r2SCAN on HSE06 geometries gives an Y-for-Al substitution next to a C-for-N substitution (Y<sub>Al</sub>–C<sub>N</sub>) in wurtzite aluminum nitride (charge 0, spin 1/2, about C3v symmetry, nucleus: N with 4 Al at 1.92 to 1.95 Å and 1 Y at 2.98 Å, 5.2 Å from the atom with the most spin) (remark: in a test radical the isotropic part was over 25% off the all-electron value) a ¹⁴N isotropic hyperfine coupling constant of 1.01 MHz and a ¹⁴N anisotropic hyperfine constant b (A∥ = a + 2b) of 0.40 MHz.
DD-PBE0 on HSE06 geometries predicts that the Li interstitial next to a N-for-O substitution (Li<sub>i</sub>–N<sub>O</sub>) in monoclinic hafnia (space group P2<sub>1</sub>/c) (charge +1, spin 1/2, on the O site with 3 Hf at a mean 2.08 Å, about C1 symmetry, nucleus: N with 1 Li at 2.11 Å and 3 Hf at 2.14 to 2.22 Å, part of the defect and with the most spin) (remark: this charge is never the stable one) has a ¹⁴N isotropic hyperfine coupling constant of 18.1 MHz, a ¹⁴N anisotropic hyperfine constant b (A∥ = a + 2b) of 36.6 MHz, a ¹⁴N NQCC of 6.30 MHz and a Voronoi spin population of the atom of 0.838 electrons.
PBEsol on HSE06 geometries gives a Si-for-B substitution (Si<sub>B</sub>) in h-boron nitride (at the measured lattice, charge 0, spin 1/2, about C3v symmetry, nucleus: N with 3 B at 1.45 Å, 3.8 Å from the atom with the most spin, mean of 6 alike) a ¹⁴N isotropic hyperfine coupling constant of 0.91 MHz, a ¹⁴N anisotropic hyperfine constant b (A∥ = a + 2b) of 0.17 MHz, a ¹⁴N NQCC of -0.12 MHz and a Voronoi spin population of the atom of 0.002 electrons.
HSE06 gives a Zn-for-Al substitution next to a N-for-O substitution (Zn<sub>Al</sub>–N<sub>O</sub>) in α-aluminum oxide (space group R-3c) (charge 0, spin 1, about C1 symmetry, nucleus: N with 3 Al at 1.90 to 2.23 Å and 1 Zn at 2.28 Å, part of the defect and with the most spin) a ¹⁴N isotropic hyperfine coupling constant of 15.2 MHz, a ¹⁴N anisotropic hyperfine constant b (A∥ = a + 2b) of -19.8 MHz, a ¹⁴N NQCC of -6.21 MHz, an electric field gradient asymmetry parameter of 0.09, a Voronoi spin population of the atom of 1.553 electrons and a local s-channel spin population (PAW-sphere projection) of 0.032 electrons.